* Ca3FeNb2O9 (P-3m1), at 6 GPa: DFT-HSE06 calculated band-gap energy 0.00 eV
* Ti8Fe3Ag (P4/mmm, no. 123): PET-OMat-S (machine-learned potential) cell volume per atom 15.0 Å^3/atom